First-principles data

| Compound | System | Method | Remark | Result |
|---|---|---|---|---|
| 3-layer WS2 nanosheet with AbA CaC AbA interlayer registry | stacking listed bottom to top, anions in uppercase | HSE06 on r2SCAN+rVV10 geometries | not checked against measurements | valence band maximum relative to the vacuum above (at Γ) -5.632 eV; share of the valence band maximum on layer 1 from the bottom 22 %; share of the valence band maximum on layer 2 from the bottom 55 %; share of the valence band maximum on layer 3 from the bottom 22 %; conduction band minimum relative to the vacuum above (at K) -3.855 eV; share of the conduction band minimum on layer 1 from the bottom 0.00 % |
| AbA-BcB-CbC-BaB-stacked 4-layer WSe2 | stacking listed bottom to top, anions in uppercase | DFT-LDA | not checked against measurements | valence band maximum relative to the vacuum above -5.147 eV; conduction band minimum relative to the vacuum above -4.147 eV |
| 5-layer stack of MoS2 in AbA BcB CbC BaB AcA stacking | stacking listed bottom to top, anions in uppercase | rev-vdW-DF2 | not checked against measurements | valence band maximum relative to the vacuum above -5.622 eV; conduction band minimum relative to the vacuum above -4.705 eV |